Task: estimate the GFN1-xTB (tight binding) result for IrPtCo2Ni4Si8 (space group Cm) (remark: doubtful: it relaxed to a cell whose proportions differ from the given one's by over 8%).
Answer: Hill-averaged shear modulus GH 50.77 GPa, Hill-averaged Young's modulus 134.4 GPa, highest Gamma-point phonon wavenumber of the calculated cell 368.3 cm⁻¹ and energy of mixing ΔE_mix (reference states: IrCoNi₂Si₄ and PtCoNi₂Si₄, both in space group Pm) -5.113 meV/atom

Task: estimate the r2SCAN+D3(BJ) result for ordered In₀.₄Ga₀.₆As (space group R3m) (remark: doubtful: it includes the strain energy of another functional's geometry).
Answer: ΔHf -0.38 eV per atom

Q: What does LDA give for Pb substituting for Sc in Sc2O3 (space group R-3c) (3.57% Pb)?
A: The total magnetization of the cell is 1 μ_B and the largest local magnetic moment (spin contribution) is 0.361 μ_B.

Task: estimate the PET-MAD-S 1.6 (machine-learned potential) result for AlAs₂Ga₄InP₄ (space group Cm).
Answer: ΔHf -0.49 eV per atom

Q: What does PBEsol give for a neutral S-on-Ru antisite in pyrite-type RuS2 (space group Pa-3) (24-atom cell, Ru-rich)?
A: The E_f is 6.26 eV.

Task: estimate the WC result for a neutral Si vacancy (site 1 of 3) in SiO2 (space group C2) (24-atom cell).
Answer: total magnetization of the cell 2 μ_B and largest local magnetic moment (spin contribution) 0.445 μ_B

Q: What does PBEsol give for MoO₈V₃ (space group Immm)?
A: The lattice parameter a is 5.645 Å, the b-axis length is 6.481 Å, the unit-cell edge length c is 6.559 Å, the crystal density is 5.214 g/cm3, the mean NN distance is 1.921 Å and the V–neighbour distance averaged over the 6 closest atoms is 1.930 Å.

Task: estimate the PBEsol result for Ge substituting for In in InAlO3 (space group R32) (1 in 8).
Answer: substitution energy E_sub 1.35 eV

Q: What does r2SCAN give for a (100) slab of HfN₆Zr₅ (space group C2/m) (13.8 Å film) (remark: doubtful: it includes the strain energy of another functional's geometry)?
A: The surface energy σ is 1.61 J m⁻².

Task: estimate the HSE06 result for a 2D form of Br₄MoP₄W₃ (remark: doubtful).
Answer: CBM depth below vacuum 2.75 eV

Task: estimate the LDA result for FeSe (space group P4/nmm) (remark: doubtful).
Answer: mean density of states in a window of roughly ±0.2 eV centred on EF 0.753 states/eV per atom and mean magnitude of the group velocity on the Fermi surface 2.553 10⁵ m/s

Q: What does PBE0 give for MgMnTe₂ (space group P4̄m2)?
A: The largest local magnetic moment (spin contribution) is 4.471 μ_B.

Q: What does r2SCAN+D3(BJ) give for a neutral S-on-Se antisite (site 2 of 3) in PtSeS (space group P3m1) (36-atom cell, from the pure elements)?
A: The E_f is -0.12 eV.

Q: What does PET-OMAD-S+D3(BJ) (machine-learned potential) give for BiCs₁₂Sb₃ (space group Pm3̄m)?
A: The volume per atom is 42.4 Å³/atom.

Task: estimate the rev-vdW-DF2 result for a (101̄0) slab of AgGeSc (space group P6̄2m) (15.7 Å film).
Answer: electron work function 4.43 eV

Q: What does PET-OMAD-S (machine-learned potential) give for a neutral W-site vacancy (VW) (next to 4 Nb and 4 W) in Nb₂W₃ (space group I4/mmm) (25-atom cell, W-rich)?
A: The E_f is 3.25 eV.